## bilayer of GaSe-type GaInSe2 (Se-Ga-In-Se from the bottom) sliding from AbbA BccB to AbbA CaaC stacking, stacking order: bottom → top, anions: uppercase
r2SCAN+rVV10 results
remark: not checked against measurements; the shear stress is rough
peak interlayer shear stress (out of AbbA BccB stacking): 283 MPa

## ZrSSe on SnSe2 with the S plane at the interface (S-Zr-Se upward), sliding from AbC AbC to AbC BcA stacking, atomic planes listed from the bottom, A/B/C for anions, layers strained to share one in-plane unit cell
DFT (LDA) results
remark: not checked against measurements
peak interlayer shear stress (out of AbC AbC stacking): 394 MPa